r²SCAN run on Ce3In3Ru2 [C2/m, #12] finished: magnetisation = 0.071 T, spin polarisation at Fermi level = 16 %
r²SCAN run on Fe3Rh [P4/mmm, #123] finished: field gradient Vzz (Rh) = 0.32 ×10²¹ V/m², field gradient's asymmetry (Rh) = 0.00
r²SCAN run on Al2BaS6Si [P1, #1] finished: shear modulus = 20.3 GPa, Young's modulus = 51.5 GPa, Poisson ratio = 0.27, density = 2.95 g/cm³, hydrostatic bulk modulus = 36.5 GPa, universal anisotropy index = 1.4
r²SCAN+rVV10 run on C6H18Cl2N2O2Zn [P21] finished: formation energy = -0.3 eV/atom